Computed values

Within r2SCAN+rVV10 shifted to the HSE06 gap, C10H10Cu2O12 (space group P21/c) is found to have a direct absorption onset at α = 1 μm⁻¹ of 3.76 eV, a calculated absorption onset relative to the band gap of 0.02 eV, a direct absorption onset at α = 10 μm⁻¹ of 3.84 eV, an absorption coefficient at 589 nm from direct transitions of 0.00 per μm and an ideal PCE at 0.5 μm absorber thickness (direct transitions only) of 0.4 %.

Within r2SCAN shifted to the HSE06 gap, tetragonal Sr$_{4}$LiSi$_{4}$N$_{8}$F (space group No. 104) is found to have a direct absorption onset at α = 1 μm⁻¹ of 4.24 eV, a calculated absorption onset relative to the band gap of 0.71 eV, a direct absorption onset at α = 10 μm⁻¹ of 5.28 eV, an absorption coefficient at 589 nm from direct transitions of 0.00 per μm and an ideal PCE at 0.5 μm absorber thickness (direct transitions only) of 0.1 %.

tetragonal NpRb$_{2}$O$_{4}$ (space group No. 139) was studied in r2SCAN shifted to the HSE06 gap, where its direct absorption onset at α = 1 μm⁻¹ equals 4.31 eV, its calculated absorption onset relative to the band gap equals 0.84 eV, its direct absorption onset at α = 10 μm⁻¹ equals 4.38 eV, its absorption coefficient at 589 nm from direct transitions equals 0.00 per μm and its ideal PCE at 0.5 μm absorber thickness (direct transitions only) equals 0.0 %.

rhombohedral PuBe$_{2}$Ba$_{2}$O$_{6}$ (space group No. 166) was studied in r2SCAN shifted to the HSE06 gap, where its direct absorption onset at α = 1 μm⁻¹ equals 3.10 eV, its calculated absorption onset relative to the band gap equals 0.00 eV, its direct absorption onset at α = 10 μm⁻¹ equals 5.88 eV, its absorption coefficient at 589 nm from direct transitions equals 0.00 per μm and its ideal PCE at 0.5 μm absorber thickness (direct transitions only) equals 2.8 %.

Within r2SCAN shifted to the HSE06 gap + SOC, triclinic BiC$_{3}$N$_{3}$H$_{6}$S$_{6}$ (space group No. 2) is found to have a direct absorption onset at α = 1 μm⁻¹ of 2.84 eV, a calculated absorption onset relative to the band gap of 0.08 eV, a direct absorption onset at α = 10 μm⁻¹ of 3.00 eV, an absorption coefficient at 589 nm from direct transitions of 0.00 per μm and an ideal PCE at 0.5 μm absorber thickness (direct transitions only) of 6.2 %.

Within r2SCAN+U shifted to the HSE06 gap, triclinic MgMn$_{5}$CrP$_{6}$O$_{24}$ (space group No. 1) is found to have a direct absorption onset at α = 1 μm⁻¹ of 3.07 eV, a calculated absorption onset relative to the band gap of 0.02 eV, a direct absorption onset at α = 10 μm⁻¹ of 3.13 eV, an absorption coefficient at 589 nm from direct transitions of 0.00 per μm and an ideal PCE at 0.5 μm absorber thickness (direct transitions only) of 3.7 %.

trigonal TiInSbO$_{6}$ (space group No. 163) was studied in r2SCAN shifted to the HSE06 gap, where its direct absorption onset at α = 1 μm⁻¹ equals 4.50 eV, its calculated absorption onset relative to the band gap equals 0.22 eV, its direct absorption onset at α = 10 μm⁻¹ equals 4.67 eV, its absorption coefficient at 589 nm from direct transitions equals 0.00 per μm and its ideal PCE at 0.5 μm absorber thickness (direct transitions only) equals 0.0 %.

Mg2Zr5O12 (space group P-1) was studied in r2SCAN shifted to the HSE06 gap, where its direct absorption onset at α = 1 μm⁻¹ equals 5.75 eV, its calculated absorption onset relative to the band gap equals 0.04 eV, its direct absorption onset at α = 10 μm⁻¹ equals 6.05 eV, its absorption coefficient at 589 nm from direct transitions equals 0.00 per μm and its ideal PCE at 0.5 μm absorber thickness (direct transitions only) equals 0.0 %.

Na2PbNiF6 (space group C2/m) was studied in r2SCAN+U shifted to the HSE06 gap, where its direct absorption onset at α = 1 μm⁻¹ equals 5.65 eV, its calculated absorption onset relative to the band gap equals 0.13 eV, its direct absorption onset at α = 10 μm⁻¹ equals 5.84 eV, its absorption coefficient at 589 nm from direct transitions equals 0.00 per μm and its ideal PCE at 0.5 μm absorber thickness (direct transitions only) equals 0.0 %.

monoclinic Al(HPO$_{4}$)(H$_{2}$PO$_{4}$)·H$_{2}$O (space group No. 14) was studied in r2SCAN+rVV10 shifted to the HSE06 gap, where its direct absorption onset at α = 1 μm⁻¹ equals 8.68 eV, its calculated absorption onset relative to the band gap equals 0.94 eV, its direct absorption onset at α = 10 μm⁻¹ equals 9.55 eV, its absorption coefficient at 589 nm from direct transitions equals 0.00 per μm and its ideal PCE at 0.5 μm absorber thickness (direct transitions only) equals 0.0 %.

Within r2SCAN shifted to the HSE06 gap, hexagonal ScRbO$_{2}$ (space group No. 194) is found to have a direct absorption onset at α = 1 μm⁻¹ of 5.57 eV, a calculated absorption onset relative to the band gap of 0.48 eV, a direct absorption onset at α = 10 μm⁻¹ of 5.85 eV, an absorption coefficient at 589 nm from direct transitions of 0.00 per μm and an ideal PCE at 0.5 μm absorber thickness (direct transitions only) of 0.0 %.

Within r2SCAN shifted to the HSE06 gap, rhombohedral PuAgLi$_{2}$Cl$_{6}$ (space group No. 146) is found to have a direct absorption onset at α = 1 μm⁻¹ of 4.55 eV, a calculated absorption onset relative to the band gap of 0.92 eV, a direct absorption onset at α = 10 μm⁻¹ of 6.20 eV, an absorption coefficient at 589 nm from direct transitions of 0.00 per μm and an ideal PCE at 0.5 μm absorber thickness (direct transitions only) of 0.2 %.

Within r2SCAN shifted to the HSE06 gap, RbGdMo2O8 (space group P-3m1) is found to have a direct absorption onset at α = 1 μm⁻¹ of 5.56 eV, a calculated absorption onset relative to the band gap of 0.05 eV, a direct absorption onset at α = 10 μm⁻¹ of 5.77 eV, an absorption coefficient at 589 nm from direct transitions of 0.00 per μm and an ideal PCE at 0.5 μm absorber thickness (direct transitions only) of 0.0 %.

rhombohedral ScCl$_{3}$ (space group No. 148) was studied in r2SCAN+rVV10 shifted to the HSE06 gap, where its direct absorption onset at α = 1 μm⁻¹ equals 5.37 eV, its calculated absorption onset relative to the band gap equals 0.20 eV, its direct absorption onset at α = 10 μm⁻¹ equals 5.43 eV, its absorption coefficient at 589 nm from direct transitions equals 0.00 per μm and its ideal PCE at 0.5 μm absorber thickness (direct transitions only) equals 0.0 %.

Within r2SCAN+rVV10 shifted to the HSE06 gap, tetragonal PuLaO$_{2}$I$_{2}$ (space group No. 99) is found to have a direct absorption onset at α = 1 μm⁻¹ of 2.97 eV, a calculated absorption onset relative to the band gap of 0.01 eV, a direct absorption onset at α = 10 μm⁻¹ of 5.26 eV, an absorption coefficient at 589 nm from direct transitions of 0.00 per μm and an ideal PCE at 0.5 μm absorber thickness (direct transitions only) of 4.3 %.

Within r2SCAN+rVV10 shifted to the HSE06 gap, monoclinic C$_{11}$H$_{21}$N$_{3}$ (space group No. 9) is found to have a direct absorption onset at α = 1 μm⁻¹ of 4.73 eV, a calculated absorption onset relative to the band gap of 0.22 eV, a direct absorption onset at α = 10 μm⁻¹ of 4.90 eV, an absorption coefficient at 589 nm from direct transitions of 0.00 per μm and an ideal PCE at 0.5 μm absorber thickness (direct transitions only) of 0.0 %.

triclinic C$_{15}$H$_{10}$BrFO$_{2}$S (space group No. 2) was studied in r2SCAN+rVV10 shifted to the HSE06 gap, where its direct absorption onset at α = 1 μm⁻¹ equals 3.51 eV, its calculated absorption onset relative to the band gap equals 0.06 eV, its direct absorption onset at α = 10 μm⁻¹ equals 3.56 eV, its absorption coefficient at 589 nm from direct transitions equals 0.00 per μm and its ideal PCE at 0.5 μm absorber thickness (direct transitions only) equals 1.2 %.

Within r2SCAN+U+rVV10 shifted to the HSE06 gap, monoclinic Ni(NH$_{3}$)$_{2}$C$_{2}$O$_{4}$ (space group No. 15) is found to have a direct absorption onset at α = 1 μm⁻¹ of 4.48 eV, a calculated absorption onset relative to the band gap of 0.18 eV, a direct absorption onset at α = 10 μm⁻¹ of 5.61 eV, an absorption coefficient at 589 nm from direct transitions of 0.00 per μm and an ideal PCE at 0.5 μm absorber thickness (direct transitions only) of 0.0 %.

Within r2SCAN shifted to the HSE06 gap, trigonal K$_{3}$ScP$_{2}$O$_{8}$ (space group No. 147) is found to have a direct absorption onset at α = 1 μm⁻¹ of 6.54 eV, a calculated absorption onset relative to the band gap of 0.15 eV, a direct absorption onset at α = 10 μm⁻¹ of 6.67 eV, an absorption coefficient at 589 nm from direct transitions of 0.00 per μm and an ideal PCE at 0.5 μm absorber thickness (direct transitions only) of 0.0 %.

Within r2SCAN+U shifted to the HSE06 gap, tetragonal Cr$_{2}$Ba$_{2}$TlF$_{11}$ (space group No. 139) is found to have a direct absorption onset at α = 1 μm⁻¹ of 6.00 eV, a calculated absorption onset relative to the band gap of 0.11 eV, a direct absorption onset at α = 10 μm⁻¹ of 6.83 eV, an absorption coefficient at 589 nm from direct transitions of 0.00 per μm and an ideal PCE at 0.5 μm absorber thickness (direct transitions only) of 0.0 %.

monoclinic DyTmO$_{4}$H$_{2}$ (space group No. 6) was studied in r2SCAN shifted to the HSE06 gap (remark: 4f levels left out), where its direct absorption onset at α = 1 μm⁻¹ equals 6.22 eV, its calculated absorption onset relative to the band gap equals 0.52 eV, its direct absorption onset at α = 10 μm⁻¹ equals 6.66 eV, its absorption coefficient at 589 nm from direct transitions equals 0.00 per μm and its ideal PCE at 0.5 μm absorber thickness (direct transitions only) equals 0.0 %.

CsNaCoBr4 (space group P21/m) was studied in r2SCAN+U+rVV10 shifted to the HSE06 gap, where its direct absorption onset at α = 1 μm⁻¹ equals 4.30 eV, its calculated absorption onset relative to the band gap equals 0.10 eV, its direct absorption onset at α = 10 μm⁻¹ equals 4.52 eV, its absorption coefficient at 589 nm from direct transitions equals 0.00 per μm and its ideal PCE at 0.5 μm absorber thickness (direct transitions only) equals 0.0 %.

triclinic C$_{10}$H$_{9}$BrCuNS (space group No. 2) was studied in r2SCAN+rVV10 shifted to the HSE06 gap, where its direct absorption onset at α = 1 μm⁻¹ equals 3.24 eV, its calculated absorption onset relative to the band gap equals 0.04 eV, its direct absorption onset at α = 10 μm⁻¹ equals 3.85 eV, its absorption coefficient at 589 nm from direct transitions equals 0.00 per μm and its ideal PCE at 0.5 μm absorber thickness (direct transitions only) equals 2.0 %.

tetragonal MoFr$_{2}$F$_{5}$ (space group No. 123) was studied in r2SCAN+U shifted to the HSE06 gap, where its direct absorption onset at α = 1 μm⁻¹ equals 4.87 eV, its calculated absorption onset relative to the band gap equals 1.25 eV, its direct absorption onset at α = 10 μm⁻¹ equals 4.91 eV, its absorption coefficient at 589 nm from direct transitions equals 0.00 per μm and its ideal PCE at 0.5 μm absorber thickness (direct transitions only) equals 0.0 %.